DFT results

YGaSc2Al2N6 [C2]
functional: GGA-PBE
mixing enthalpy with respect to Imm2 YScAlN3 and Imm2 GaScAlN3: 6.843 meV per atom